First-principles data

With HSE06 on r2SCAN geometries, we obtain for an O atom (bonded to 3 Ga; 2.72 Å from the defect) at interstitial H (charge -1; as H on metal; nearest metals Ga at 1.5 Å, Ga at 2.5 Å, Ga at 3.0 Å, Ga at 3.1 Å and Ga at 3.3 Å) in amorphous ternary oxide containing indium and gallium in a mole ratio of 1 to 2 (remark: such values missed their lab check; a learned potential made the glass; usually not the lowest form at this charge) a quadrupole coupling C_Q of ¹⁷O of 5.86 MHz.

Calculations on an O atom (bonded to 2 In and 1 Ga; 3.94 Å from the defect) at an O vacancy (charge 0; the missing O was bonded to 3 In; nearest metals In at 1.7 Å, In at 2.0 Å, In at 2.3 Å, Ga at 3.0 Å and Ga at 3.5 Å) in In-Ga-Zn oxide (amorphous, 3:2:1 metal atomic ratio) with LAK on r2SCAN geometries (remark: such values missed their lab check; a learned potential made the glass) yield a quadrupole coupling C_Q of ¹⁷O of 4.89 MHz.

Calculations on an O atom (bonded to 1 In, 1 Ga and 1 Zn; 3.89 Å from the defect) at an O vacancy holding one H (charge -1; as H on metal; the missing O was bonded to 1 In, 1 Ga and 2 Zn; nearest metals Zn at 1.9 Å, Zn at 2.0 Å, Ga at 2.2 Å, In at 2.2 Å and Ga at 3.4 Å) in In-Ga-Zn oxide (amorphous, 1:4:1 metal atomic ratio) with r²SCAN (remark: such values missed their lab check; a learned potential made the glass; metals trap two of the electrons, and in HSE06 such forms are almost never as stable as charge +1; includes a lasting rearrangement of the glass) yield a quadrupole coupling C_Q of ¹⁷O of 5.63 MHz and a field-gradient asymmetry η of 0.41.

With HSE06 on r2SCAN geometries, we obtain for an O atom (bonded to 3 In and 1 Ga; to 2 In and 1 Ga without the defect; 3.49 Å from the defect) at an O vacancy (charge +2; the missing O was bonded to 3 In and 1 Ga; nearest metals Ga at 2.0 Å, In at 2.3 Å, In at 2.4 Å, In at 2.9 Å and In at 3.5 Å) in amorphous In-Ga-Zn oxide (In:Ga:Zn = 10:1:1) (remark: such values missed their lab check; a learned potential made the glass; includes a lasting rearrangement of the glass) a quadrupole coupling C_Q of ¹⁷O of 3.31 MHz.

With HSE06 on r2SCAN geometries, we obtain for an O atom (bonded to 2 In and 1 Ga; 2.72 Å from the defect) at an O vacancy with one H 2.8 Å away (charge -1; as H on metal; the missing O was bonded to 2 In and 2 Ga; the metals nearest to the vacant site are In at 1.8 Å, Ga at 1.9 Å, In at 2.2 Å, Ga at 2.5 Å and Ga at 3.6 Å) in amorphous ternary oxide containing indium and gallium in a mole ratio of 2 to 1 (remark: such values missed their lab check; a learned potential made the glass; metals trap two of the electrons, and in HSE06 such forms are almost never as stable as charge +1; includes a lasting rearrangement of the glass) a quadrupole coupling C_Q of ¹⁷O of 3.93 MHz.

With r²SCAN, we obtain for an O atom (bonded to 2 In and 2 Zn; 3.06 Å from the defect) at an O vacancy holding two H (charge +2; as one H on metal and a hydroxyl; the missing O was bonded to 3 In and 1 Zn; nearest metals Zn at 1.8 Å, In at 2.2 Å, In at 2.3 Å, In at 2.8 Å and In at 3.0 Å) in amorphous ternary oxide containing indium and zinc in a mole ratio of 1 to 1 (remark: such values missed their lab check; a learned potential made the glass) a quadrupole coupling C_Q of ¹⁷O of 3.31 MHz and a field-gradient asymmetry η of 0.89.

Calculations on an O atom (bonded to 2 Ga and 1 Zn; 3.31 Å from the defect) at an O vacancy with one H 2.5 Å away (charge -1; as H on metal; the missing O was bonded to 1 Ga and 3 Zn; the metals nearest to the vacant site are Ga at 1.6 Å, Zn at 1.6 Å, Zn at 1.7 Å, Zn at 2.5 Å and Ga at 3.2 Å) in amorphous ternary oxide containing gallium and zinc in a mole ratio of 1 to 5 with r²SCAN (remark: such values missed their lab check; a learned potential made the glass; metals trap two of the electrons, and in HSE06 such forms are almost never as stable as charge +1) yield a quadrupole coupling C_Q of ¹⁷O of 5.16 MHz and a field-gradient asymmetry η of 0.48.

Calculations on an O atom (bonded to 2 In and 1 Ga; 3.18 Å from the defect) at interstitial H (charge -1; as H on metal; nearest metals Zn at 1.6 Å, In at 2.4 Å, Ga at 2.9 Å, In at 3.0 Å and In at 3.0 Å) in In-Ga-Zn oxide (amorphous, 4:1:1 metal atomic ratio) with LAK on r2SCAN geometries (remark: such values missed their lab check; a learned potential made the glass; usually not the lowest form at this charge) yield a quadrupole coupling C_Q of ¹⁷O of 3.27 MHz.

Calculations on an O atom (bonded to 2 In and 2 Zn; to 2 In and 1 Zn without the defect; 2.64 Å from the defect) at an O vacancy holding two H (charge 0; as two H on metals; the missing O was bonded to 4 In; nearest metals In at 2.2 Å, In at 2.3 Å, In at 2.4 Å, In at 2.8 Å and Zn at 3.0 Å) in In-Ga-Zn oxide (amorphous, 2:1:3 metal atomic ratio) with r²SCAN (remark: such values missed their lab check; a learned potential made the glass) yield a quadrupole coupling C_Q of ¹⁷O of -1.73 MHz and a field-gradient asymmetry η of 0.55.

Calculations on an O atom (bonded to 1 In and 3 Zn; to 2 In and 2 Zn without the defect; 2.31 Å from the defect) at an O vacancy holding two H (charge +2; as one H on metal and a hydroxyl; the missing O was bonded to 4 Zn; nearest metals Zn at 1.9 Å, Zn at 1.9 Å, Zn at 2.0 Å, Zn at 2.0 Å and Ga at 3.6 Å) in In-Ga-Zn oxide (amorphous, 5:1:6 metal atomic ratio) with r²SCAN (remark: such values missed their lab check; a learned potential made the glass) yield a quadrupole coupling C_Q of ¹⁷O of -2.19 MHz and a field-gradient asymmetry η of 0.49.

Calculations on an O atom (of a hydroxyl; neighbours Ga at 1.92 Å (which has 4 O), Zn at 2.05 Å (4 O), Zn at 2.16 Å (4 O); H at 1.005 Å; 1.01 Å from the defect) at an O vacancy holding two H (charge +2; as one H on metal and a hydroxyl; the missing O was bonded to 4 Zn; nearest metals Zn at 1.8 Å, Zn at 2.1 Å, Zn at 2.7 Å, Zn at 2.9 Å and Ga at 3.5 Å) in In-Ga-Zn oxide (amorphous, 1:3:6 metal atomic ratio) with HSE06 on r2SCAN geometries (remark: such values missed their lab check; a learned potential made the glass) yield a quadrupole coupling C_Q of ¹⁷O of -4.41 MHz and a field-gradient asymmetry η of 0.16.

With r²SCAN, we obtain for an O atom (bonded to 4 Zn; 2.88 Å from the defect) at interstitial H (charge +1; as a hydroxyl; nearest metals Zn at 2.3 Å, Zn at 2.4 Å, In at 2.6 Å, In at 2.8 Å and In at 2.9 Å) in amorphous In-Zn oxide (In:Zn = 1:3) (remark: such values missed their lab check; a learned potential made the glass) a quadrupole coupling C_Q of ¹⁷O of 1.71 MHz and a field-gradient asymmetry η of 0.41.

Calculations on an O atom (neighbours In at 2.08 Å (which has 6 O), In at 2.09 Å (6 O), In at 2.19 Å (6 O); 2.63 Å from the defect) at interstitial H (charge -1; as H on metal; nearest metals In at 1.8 Å, Ga at 2.1 Å, In at 2.7 Å, In at 2.9 Å and In at 3.3 Å) in amorphous In-Ga oxide (In:Ga = 3:1) with LAK on r2SCAN geometries (remark: such values missed their lab check; a learned potential made the glass; usually not the lowest form at this charge) yield a quadrupole coupling C_Q of ¹⁷O of -3.49 MHz and a field-gradient asymmetry η of 0.62.

With LAK on r2SCAN geometries, we obtain for an O atom (bonded to 2 Ga and 1 Zn; 3.04 Å from the defect) (the higher in coupling of 2 such) at an O vacancy with one H 2.9 Å away (charge -1; as H on metal; the missing O was bonded to 3 Ga; the metals nearest to the vacant site are Ga at 1.5 Å, Ga at 1.6 Å, Ga at 2.1 Å, Ga at 3.1 Å and Ga at 3.5 Å) in amorphous ternary oxide containing gallium and zinc in a mole ratio of 5 to 1 (remark: such values missed their lab check; a learned potential made the glass; metals trap two of the electrons) a quadrupole coupling C_Q of ¹⁷O of 5.52 MHz.

Calculations on an O atom (bonded to 2 Ga and 1 Zn; 3.99 Å from the defect) at interstitial H (charge -1; as a hydroxyl; nearest metals Ga at 2.5 Å, Zn at 2.6 Å, Zn at 2.8 Å, Zn at 2.8 Å and Ga at 3.1 Å) in amorphous ternary oxide containing gallium and zinc in a mole ratio of 1 to 1 with LAK on r2SCAN geometries (remark: such values missed their lab check; a learned potential made the glass; metals trap two of the electrons; includes a lasting rearrangement of the glass) yield a quadrupole coupling C_Q of ¹⁷O of 4.27 MHz.

With LAK on r2SCAN geometries, we obtain for an O atom (bonded to 1 In and 2 Ga; 3.06 Å from the defect) at interstitial H (charge -1; as a hydroxyl; nearest metals In at 2.6 Å, In at 2.6 Å, Ga at 2.7 Å, Ga at 2.8 Å and Ga at 3.0 Å) in amorphous In-Ga-Zn oxide (In:Ga:Zn = 1:2:1) (remark: such values missed their lab check; a learned potential made the glass; metals trap two of the electrons, and in HSE06 such forms are almost never as stable as charge +1; includes a lasting rearrangement of the glass) a quadrupole coupling C_Q of ¹⁷O of 3.93 MHz.

Calculations on an O atom (bonded to 1 In and 3 Zn; 3.54 Å from the defect) at an O vacancy holding one H (charge +1; as H on metal; the missing O was bonded to 2 In and 2 Zn; nearest metals Zn at 2.0 Å, Zn at 2.0 Å, In at 2.2 Å, In at 2.9 Å and Zn at 3.2 Å) in amorphous In-Zn oxide (In:Zn = 1:5) with HSE06 on r2SCAN geometries (remark: such values missed their lab check; a learned potential made the glass; the sign means little, as η is near 1) yield a quadrupole coupling C_Q of ¹⁷O of -2.35 MHz.

Calculations on an O atom (bonded to 1 In, 2 Ga and 1 Zn; 3.15 Å from the defect) at interstitial H (charge -1; as H on metal; nearest metals In at 1.8 Å, In at 2.1 Å, In at 2.8 Å, Ga at 3.1 Å and In at 3.2 Å) in In-Ga-Zn oxide (amorphous, 2:1:1 metal atomic ratio) with r²SCAN (remark: such values missed their lab check; a learned potential made the glass; usually not the lowest form at this charge) yield a quadrupole coupling C_Q of ¹⁷O of 2.86 MHz and a field-gradient asymmetry η of 0.61.

With LAK on r2SCAN geometries, we obtain for an O atom (bonded to 1 Ga and 2 Zn; 3.77 Å from the defect) at an O vacancy holding one H (charge -1; as H on metal; the missing O was bonded to 4 Zn; nearest metals Zn at 1.8 Å, Zn at 1.8 Å, Zn at 2.0 Å, Zn at 2.2 Å and Ga at 3.1 Å) in amorphous ternary oxide containing gallium and zinc in a mole ratio of 1 to 2 (remark: such values missed their lab check; a learned potential made the glass; it may ionize in a larger cell; metals trap two of the electrons, and in HSE06 such forms are almost never as stable as charge +1) a quadrupole coupling C_Q of ¹⁷O of 4.67 MHz.

Calculations on an O atom (bonded to 3 Ga; 2.94 Å from the defect) at an O vacancy holding two H (charge 0; as two H on metals; the missing O was bonded to 3 Ga; nearest metals Ga at 1.7 Å, Ga at 2.1 Å, Ga at 2.9 Å, Ga at 3.2 Å and Ga at 3.5 Å) in amorphous-phase Ga2O3 with r²SCAN (remark: such values missed their lab check; a learned potential made the glass) yield a quadrupole coupling C_Q of ¹⁷O of 5.17 MHz and a field-gradient asymmetry η of 0.37.

Calculations on an O atom (bonded to 1 In and 2 Ga; 3.37 Å from the defect) at an O vacancy (charge 0; the missing O was bonded to 1 In and 2 Ga; nearest metals Ga at 1.6 Å, Ga at 2.1 Å, In at 2.2 Å, Ga at 3.0 Å and Ga at 3.3 Å) in amorphous In-Ga oxide (In:Ga = 1:5) with r²SCAN (remark: such values missed their lab check; a learned potential made the glass) yield a quadrupole coupling C_Q of ¹⁷O of 5.02 MHz and a field-gradient asymmetry η of 0.81.

Calculations on an O atom (bonded to 2 In and 1 Ga; 2.82 Å from the defect) at an O vacancy holding one H (charge -1; as H on metal; the missing O was bonded to 3 In and 1 Ga; nearest metals Ga at 1.7 Å, In at 2.0 Å, In at 2.4 Å, In at 2.7 Å and In at 2.9 Å) in amorphous In-Ga oxide (In:Ga = 1:1) with r²SCAN (remark: such values missed their lab check; a learned potential made the glass; the structure isn't a minimum in HSE06; it may ionize in a larger cell; metals trap two of the electrons, and in HSE06 such forms are almost never as stable as charge +1) yield a quadrupole coupling C_Q of ¹⁷O of 5.03 MHz and a field-gradient asymmetry η of 0.82.

With LAK on r2SCAN geometries, we obtain for an O atom (bonded to 3 In and 1 Zn; 3.55 Å from the defect) at an O vacancy (charge +2; the missing O was bonded to 2 In and 1 Zn; nearest metals In at 2.4 Å, Zn at 2.6 Å, In at 2.8 Å, In at 3.0 Å and In at 3.1 Å) in amorphous ternary oxide containing indium and zinc in a mole ratio of 2 to 1 (remark: such values missed their lab check; a learned potential made the glass; the sign means little, as η is near 1) a quadrupole coupling C_Q of ¹⁷O of -3.15 MHz.

Calculations on an O atom (bonded to 1 In, 1 Ga and 1 Zn at 1.96 to 2.06 Å) in In-Ga-Zn oxide (amorphous, 1:1:2 metal atomic ratio) (defect-free, quenched sample 8) with r2SCAN with semicore states (remark: such values missed their lab check; a learned potential made the glass) yield a quadrupole coupling C_Q of ¹⁷O of -3.66 MHz.